A Hg-for-Ga substitution (HgGa) in α-gallium(III) nitride (net charge -1 e) was studied in r²SCAN, where its d(Hg–N) for the 4 closest N atoms equals 2.23 angstrom and its force constant k of the Hg–N stretch (4 nearest N atoms) equals 5.8 eV/Å².